When the V(La) defect in hexagonal La2O3 (charge 0, spin 1/2, about C1 symmetry, nucleus: La with 7 O at 2.28 to 2.81 Å, 4.03 Å from the atom with the most spin) is calculated with PBEsol on HSE06 geometries (remark: a lower, rearranged state exists; the state is in doubt; the isotropic part lacks core polarization), the isotropic hyperfine constant a_iso of ¹³⁹La is -4.20 MHz and the anisotropic ¹³⁹La hyperfine coupling constant b (A∥ = a + 2b) is 0.63 MHz.